Calculated properties

N at the Σ3 (111)[1-10] symmetric tilt grain boundary (coherent twin) in fcc Ir, interstitial, 1.3 solute atoms per nm²
functional: r2SCAN meta-GGA
closest N-Ir approach: 1.91 angstrom
Bader partial charge on the N solute: -0.93 e
dilation normal to the GB plane relative to the clean GB: 0.08 angstrom